Crystal	Symmetry	System	Functional	Remark	ΔH_f [eV/atom]
rhombohedral Mg4Pt2PdAg	R-3m, #166	-	vdW-DF2	doubtful: it includes the strain energy of another functional's geometry	-0.75
orthorhombic YTaN2O	Pnma, #62	-	r2SCAN+D3(BJ)-ATM	-	-2.25
Sr3Pt	P6322	-	SevenNet-l3i5 (machine-learned potential)	-	-0.54
triclinic ordered Hf2.5Ti1.5CN2	P1, #1	-	HSE06	doubtful: it includes the strain energy of another functional's geometry	-1.31
rhombohedral YTi3O6	R3, #146	-	PBEsol	-	-3.08
SrRh2O6	P-31m	-	PBEsol	doubtful	-1.25
monoclinic NaZr3O6	Cm, #8	-	PBEsol	-	-3.10
La6ZnIn	I4/mmm	-	SOGGA	doubtful: it includes the strain energy of another functional's geometry	-0.15
monoclinic ordered AlP0.4As0.6	C2, #5	-	LDA	doubtful: it includes the strain energy of another functional's geometry	-0.55
tetragonal YNbO4	I4_1/amd, #141	-	PBEsol	-	-3.18
monoclinic La6As2SbP3	C2/m, #12	-	BEEF-vdW	doubtful: it includes the strain energy of another functional's geometry	-1.52
monoclinic ordered Cs0.5Rb1.5AgP0.5As0.5	Pm, #6	-	r2SCAN	-	-0.44
hexagonal SnAsSe3	P6_3mc, #186	2D slab, 1 layer thick	MACE-MPA-0 (machine-learned potential)	doubtful: it includes the strain energy of another functional's geometry	-0.23
orthorhombic Be3HgTe2S2	Cmm2, #35	-	PBEsol	-	-0.44
hexagonal LaZrNi4Ga2	P-6m2, #187	-	PET-OMat-S (machine-learned potential)	-	-0.53
monoclinic Cs6Ag3AuI2	C2, #5	-	PBEsol	-	-0.45